Simulation summary

At the MACE-MPA-0 (machine-learned potential) level, CsRbFeH4 (I-4m2, tetragonal) shows a heat of formation of 0.0 eV/atom.

At the HSE06 level, Na substituting for Zr (next to 4 Nb, 4 Zn and 6 Zr) in Zr4NbZn3 (P4/mmm) (25% Na) shows an average DOS within approximately ±0.4 eV of the Fermi level of 0.664 states/eV per atom.

At the PBEsol level, a (100)-cut slab of La3Ir (t ≈ 11 Å, outermost La atoms replaced with Ce) shows a vacuum work function of 3.1 eV.

According to PET-OMat-S (machine-learned potential), Sc2Ni3Zn (P63/mmc) has a VRH shear modulus G of 46.14 GPa, an isotropic Young's modulus in the Voigt–Reuss–Hill (VRH) scheme of 123.2 GPa, a C11 of 206.5 GPa, a C12 of 68.77 GPa, a C13 of 89.28 GPa and a C33 of 218.2 GPa.

According to PBEsol, the (110) surface of Sr2Au2Bi (Cmmm, orthorhombic) (4.5 Å thick film) has a vacuum work function of 3.1 eV.

According to r2SCAN, the (10-10) surface of ZrCoZn (P-62m, hexagonal) (17.6 Å thick film) has an average DOS within approximately ±0.2 eV of the Fermi level of 0.797 states/eV per atom.

At the PBEsol level, Fe_{Ga} (site 5 of 5) in ordered Sc0.125Ga0.625Al0.25N (Cm, monoclinic) (substitution level 1/10) shows a total spin moment per cell of 5 μB and a maximum atom-resolved spin moment of 3.553 μB.

At the PBEsol level, neutral V_{Pt} (site 2 of 4) in Y2TaPt9 (P4/mmm, tetragonal) (24-atom host supercell) shows an average DOS within approximately ±0.4 eV of the Fermi level of 0.373 states/eV per atom.